DFT results

With TASK, we obtain for a W vacancy near the interface of amorphous HfO2 on monolayer WS2 (3.1 Å into the monolayer WS2 from interface 2, at a site bonded to 6 S) (remark: one site in one model; shallow levels aren't counted; includes a wider rearrangement of the stack; the carrier is trapped on other atoms nearby) a thermodynamically stable charge state for a Fermi energy at the VBM of single-layer WS<sub>2</sub> of 3 e and a net charge of the most stable defect state when the Fermi level is aligned with the CBM of the WS<sub>2</sub> monolayer of -2 e.